crystal & symmetry & case & functional & remark & result \\
\hline
Ti3NbO8 (001) & P2/m & top layer O, then Ti & r2SCAN+U & - & work function 5.3 eV \\
CaBiRuO6 & P-31c & (0001) surface, ending in half a plane of Ca over 3 O, from the bulk band edges & HSE06 & - & ionization potential 8.3 eV \\
Ag2O3 & Fdd2 & silver self-interstitial & HSE06 & - & transition level above valence band (+2/+1) 1.06 eV; transition level below conduction band (+2/+1) 0.69 eV \\
SrIn2O4 & Pnma & Li on Sr's site & HSE06 & - & transition level above valence band (+1/-1) 1.08 eV; transition level below conduction band (+1/-1) 2.40 eV \\
ScVO4 & Cmcm & fluorine on the oxygen site, 8f site at (0, 0.24, 0.04) & r2SCAN with HSE06 band edges & further charges may be stable & unpaired electrons (charge +1) 0.00; unpaired electrons (charge 0) 1 \\
FeSbS (001) & P2_1/c & top layer Sb, then S, from the bulk band edges & HSE06 & - & electron affinity 3.7 eV \\
Ba2TiS4 & P21/m & Nb on Ti's site & r2SCAN+rVV10 with HSE06 band edges & further charges may be stable & emission width at 300 K (hole capture at charge 0) 0.41 eV \\
BaMnP2O7 & P2_1/c & - & r2SCAN+U & - & calculated least direct gap 4.43 eV \\
Ba2Pt & P-3m1 & - & r2SCAN+rVV10 & - & formation energy -0.7 eV per atom \\
Mg0.3Ni0.7Au2F8 & P2_1/c & random alloy & r2SCAN+U & - & mixing energy 0.1 meV/atom; interaction parameter 0.003 eV per shared site; density 6.48 g/cm³; volume above Vegard's law 0.0 % \\
TaH2 & Fm-3m & (100) surface, ending in 2 H over Ta & r²SCAN & - & work function 4.9 eV \\
BaSn2O3 (111) & C2/c & top layer Sn, then Ba & r²SCAN & - & tensile surface stress averaged over directions 0.4 N/m \\
ordered Mg0.5Hg0.5S (112) & P-4m2 & top layer MgHgS2, then MgHgS2, from the bulk band edges & HSE06 & - & electron affinity 4.5 eV \\
LiSCN (011) & Pnma & top layer S, then Li & r²SCAN & - & tensile surface stress averaged over directions 0.2 N/m \\
SmMg2H7 (001) & P4_12_12 & top layer H, then half a plane of H, Mg and SmH3 & r²SCAN & 4f levels left out & filled surface states above valence top 0.16 eV; empty surface states below conduction bottom 0.13 eV; tensile surface stress averaged over directions 0.6 N/m \\
Sr6Mg7H26 (001) & C2/m & top layer Sr, then 2 H, from the bulk band edges & HSE06 & - & electron affinity 1.2 eV \\
YSnOSe2 & P4/nmm & - & r2SCAN+rVV10 & - & calculated layer band gap 0.00 eV \\
PtP2O6F2 (01-13) & P-3 & top layer F, then half a plane of O, P, O, O, F, Pt and O & r2SCAN+rVV10 & - & surface energy 0.4 J/m² \\
rock-salt AmSb (100) & - & top layer AmSb, then AmSb & r2SCAN+rVV10 & - & tensile surface stress averaged over directions 0.6 N/m \\
arsenopyrite-type RhP2 & P21/c & Si on P's site, site 4e at 0.17 0.12 0.81, in the growth that favours it most & r2SCAN with HSE06 band edges & - & formation energy with Fermi level at valence band top (charge 0) 1.05 eV; formation energy with Fermi level at valence band top (charge -1) 1.06 eV \\
high-temperature clinoenstatite (MgSiO3) & C2/c & oxygen self-interstitial & r2SCAN with HSE06 band edges & - & zero phonon line (electron capture at charge -1) 3.47 eV; relaxation energy (electron capture at charge -1) 2.02 eV; mean phonon energy (electron capture at charge -1) 85 meV; lower bound on the Huang Rhys factor (electron capture at charge -1) 23.6; classical barrier to nonradiative capture (electron capture at charge -1) 0.26 eV; emission peak if radiative (electron capture at charge -1) 1.46 eV \\
La2CrO6 & C2/c & Cr and La on each other's sites, charge: 0 & r²SCAN & ends as another defect, in which an exchanged atom lies far from the site that it was given & energy to exchange two nearby atoms 5.45 eV \\
In2Ti2O7 & C2/m & niobium on the titanium site & r2SCAN with HSE06 band edges & further charges may be stable & emission width at 300 K (hole capture at charge 0) 0.61 eV \\
NbW5 (110) & Cmmm & top layer half a plane of Nb, then W & r²SCAN & - & tensile surface stress averaged over directions 3.2 N/m \\